Simulation summary

r2SCAN with HSE06 band edges run on HfO2 (P42/nmc), Li on Hf's site (remark: not converged with the cell's size; such peaks were too low in GaN) finished: luminescence peak if a centre of charge +2 captures an electron radiatively = 3.10 eV
DD-PBE0 on HSE06 geometries run on argutite (germanium oxide), technetium-on-germanium substitution, charge +2, spin 1/2, about D2h symmetry, nucleus: Tc with 6 O at 1.88 Å, part of the defect and with the most spin finished: N↑ − N↓ in the atom's Voronoi cell = 0.846 electrons
HSE06 on r2SCAN geometries run on a-InZnO (In:Zn = 2:1), O atom (bonded to 4 Zn; 3.45 Å from the defect) at an O vacancy with one H 3.7 Å away (charge -1; as H on metal; the missing O was bonded to 1 In and 2 Zn; the metals nearest to the vacant site are Zn at 1.7 Å, In at 1.8 Å, Zn at 1.8 Å, Zn at 3.0 Å and In at 3.4 Å) (remark: such values missed their lab check; a learned potential made the glass; it may ionize in a larger cell; metals trap two of the electrons, and in HSE06 such forms are almost never as stable as charge +1) finished: nuclear quadrupole coupling constant C_Q of ¹⁷O = 3.18 MHz
r2SCAN run on silicon dioxide (P41212, No. 92), α-cristobalite structure, in shear on (001) along [010], other stresses relaxed (remark: this method missed its lab check; the functionals may not fail in the same way) finished: ideal-strength-to-shear-modulus ratio = 0.059